Simulation summary

Calculations on the etch step (*O)3Si(OCH3) + HF(g) + H2O(g) → (*O)3SiF + CH3OH(g) + H2O(g) (HF replacing OCH3, with H2O as the proton's relay) on α-cristobalite SiO2 (101) slab, OCH3 coverage 4.9 nm⁻² (1.63 nm² surface cell) with HSE06-D3(BJ)//r2SCAN+rVV10 (remark: r2SCAN+rVV10 missed its lab check on barriers) yield an intrinsic activation barrier (referenced to the adsorbed reactants) of 1.06 eV, an E(TS) − E(separated reactants) of -0.03 eV, a reverse barrier from the adsorbed products of 0.20 eV and an overall reaction barrier, taken as the greatest climb from any state to a later one on the energy profile including desorption of 1.06 eV.